Computed values

Task: estimate the DFT-LDA result for the (001) tetragonal RuRh$_{2}$ surface [I4/mmm] (5.7-Å-thick slab).
Answer: E$_{vac}$ − E$_{F}$ 5.13 eV

Task: estimate the HSE06+D3(BJ) result for a sheet of PoSbBr [P3m1] (1 layer) (remark: doubtful).
Answer: ionization potential 6.74 eV

Task: estimate the r2SCAN meta-GGA result for the (100) tetragonal CaNi$_{2}$In$_{2}$ surface [I4/mmm] (8.6-Å-thick slab).
Answer: mean NN distance 2.545 Å, separation of the film's two opposite outermost atomic planes 6.801 Å and shortest interatomic contact 2.229 Å

Task: estimate the DFT (PBEsol) result for hexagonal BaRh$_{6}$Si$_{4}$ [P$\bar{6}$m2].
Answer: bulk modulus 193 GPa

Task: estimate the r2SCAN meta-GGA result for the neutral Cd self-interstitial in monoclinic Cd$_{5}$ZnS$_{3}$Te$_{3}$ [Cm] (supercell size: 36 atoms, reference: pure elements).
Answer: formation energy 2.11 eV

Q: What does r2SCAN meta-GGA give for the neutral Hf self-interstitial in hexagonal Hf$_{4}$AlC$_{3}$ [P6$_{3}$/mmc] (supercell size: 48 atoms, reference: pure elements)?
A: The formation energy is 1.19 eV.

Task: estimate the r2SCAN meta-GGA result for Zr on the Ti site in tetragonal magnesium orthotitanate (1 out of 4).
Answer: substitutional energy -0.43 eV

Q: What does DFT (PBEsol) give for Sc5Ir4Pd [P4/mmm]?
A: The VRH shear modulus G is 74.69 GPa, the E$_{VRH}$ is 195.1 GPa, the elastic stiffness constant C$_{11}$ is 280.2 GPa, the elastic stiffness constant C$_{12}$ is 91.60 GPa, the elastic stiffness constant C$_{13}$ is 132.4 GPa and the elastic stiffness constant C$_{33}$ is 236.6 GPa.

Q: What does DFT (PBEsol) give for the (110) surface of CdGaNO [Pca21] (8.9 Å film)?
A: The electron affinity is 4.71 eV.

Q: What does MACE-MPA-0 (machine-learned potential) give for the (100) surface of Mg2Ru2Sn [P4/mbm] (6.6 Å film)?
A: The surface energy per unit area is 1.32 J m⁻².

Task: estimate the DFT (PBEsol) result for a neutral Ag vacancy (next to 4 Ag and 8 Au) in monoclinic Au$_{7}$Ag$_{5}$ [C2/m] (gold-rich, 36 atoms/cell).
Answer: formation energy 0.82 eV

Q: What does HISS give for Hf3Ge2 [P4/mbm]?
A: The density of states within about 0.4 eV of the Fermi energy is 0.457 states/eV per atom.

Task: estimate the r2SCAN meta-GGA result for Cd on the In site in orthorhombic Pt$_{8}$In$_{2}$P [Cmmm] (1 out of 6).
Answer: substitutional energy 0.79 eV

Q: What does DFT (PBEsol) give for tetragonal YTi$_{2}$Co$_{3}$ [P4/mmm]?
A: The minimum optical phonon frequency ω$_{min}$ at the Γ point (imaginary modes negative) is 81.92 cm^-1.

Task: estimate the DFT-LDA result for hexagonal Co$_{3}$Ni [P$\bar{6}$m2].
Answer: net spin moment 1.29 μB/atom

Task: estimate the r2SCAN meta-GGA result for the (010) double perovskite Y$_{2}$CoMnO$_{6}$ surface (5.6-Å-thick slab).
Answer: ionization potential 5.34 eV